DFT results

tetragonal IrO2(100) surface [P42/mnm], 4.5 Å slab by DFT (PBE) -> DOS within ~0.2 eV of E_F 0.927 states/eV per atom
MnP-type PtSi(100) surface, 13.9 Å slab by DFT-LDA -> DOS within ~0.2 eV of E_F 0.293 states/eV per atom
PdSe2 [Pa-3], (010) surface, 6.3 Å film by DFT (PBEsol) -> DOS within ~0.2 eV of E_F 0.261 states/eV per atom
tetragonal ordered Nb0.5Ta0.5C(110) surface [P4/mmm], 9.0 Å slab by DFT (PBE) -> DOS within ~0.2 eV of E_F 0.426 states/eV per atom
HfVS4 [P2/m] by DFT-LDA -> DOS within ~0.2 eV of E_F 0.597 states/eV per atom, spin polarization around the Fermi energy 46.73 %, maximum spin magnetic moment on a single atom 0.666 μB
hexagonal Cu5W(10-10) surface [P6322], 11.6 Å slab by DFT (PBE) -> DOS within ~0.2 eV of E_F 0.783 states/eV per atom
W2Mo [P-3m1] by DFT-LDA -> DOS within ~0.2 eV of E_F 0.512 states/eV per atom, average Fermi velocity 7.979 10⁵ m/s
B2 MnNi(110) surface, 6.1 Å slab by vdW-DF2 -> DOS within ~0.2 eV of E_F 0.703 states/eV per atom, spin polarization around the Fermi energy -24.98 %, maximum spin magnetic moment on a single atom 3.838 μB